Compound  Symmetry  Theory  Bulk modulus [GPa]
SrMgSn2O6  R3  MACE-MPA-0 (machine-learned potential)  116
Mg2SbN3  C2/c  DFT (PBEsol)  130
Sc2TaNbO8  Pnc2  MACE-MPA-0 (machine-learned potential)  186
Nb4Ru5Cu  C2/m  DFT (PBEsol)  247
ZrTi2SnS8  C2/m  GFN1-xTB (tight binding)  35
ordered Ba0.25Ca0.75Se  Cmmm  DFT (PBEsol)  48
Hf4FeCu3  P4/mmm  SevenNet-0 (machine-learned potential)  127
Ba2Pd2Ag  C2/c  DFT (r2SCAN)  47